PdCo2GeSi2 (P4mm, No. 99), under 4 GPa pressure by PBEsol (remark: doubtful) => density of states within about 0.4 eV of the Fermi energy 0.627 states/eV per atom, spin polarisation in the vicinity of the Fermi level -19.75 %
In3NAsSb (P3m1, No. 156) by PBE => density of states within about 0.4 eV of the Fermi energy 0.149 states/eV per atom